First-principles data

crystal, theory, remark, "log10(k1/s⁻¹), forward step, T = 200 °C", "log10(k1/s⁻¹), forward step, T = 300 °C", "log10(k1/s⁻¹), forward step, T = 400 °C", "log10 of the reverse rate constant in s⁻¹ at 300 °C, per site at unit coverages", common logarithm of the reaction probability per molecule striking the surface from the gas at 300 °C
elementary step SiF₃N(CH₃)₂* → N(CH₃)₂* + SiF₃* on NiSi(111) with mixed Ni/Si termination, harmonic transition-state theory on r²SCAN+rVV10//rev-vdW-DF2, the same calculation in rev-vdW-DF2 missed its lab check on barriers, 9.8, 10.2, 10.4, 1.8, -0.8